Computed values

At the LAK on r2SCAN geometries level, an In atom (bonded to 5 O at 2.08 to 2.28 Å) in a-InGaZnO$_4$ (cooling rate 3 K/ps) (defect-free, quenched sample 8) (remark: such values missed their lab check, which had only other elements; a learned potential made the glass) shows a ¹¹⁵In NQCC (C_Q) of -140 MHz.